Computed values

Ce3CmV4O16 [C222] | r2SCAN+U | Nv at 300 K: 6.3e+20 cm^-3 | VB1–VB2 splitting in the spin channel of the VBM: 0.00 eV